Simulation summary

When Ge2MoSi2W [C2/m] is calculated with r²SCAN, the ρ(300 K) is 17.6 μΩ cm.
When AuGeZn [F-43m] is calculated with r²SCAN, the ρ(300 K) is 14.1 μΩ cm.
We ran r²SCAN on CuInSn [P63mc] (with the lattice vectors of AuInSn) and found that its ρ(300 K) is 33.1 μΩ cm.
When BCoLuN [P4/nmm] is calculated with GGA-PBEsol, the ρ(300 K) is 12.3 μΩ cm.